First-principles data

At the RPBE at r²SCAN's lattice level, Be on Ga's site in zinc-blende GaP (F-43m) (charge -1, Td symmetry) shows a mean Be–P distance over 4 neighbors of the defect Be atom in a 64-site cell with one k-point of 2.191 Å.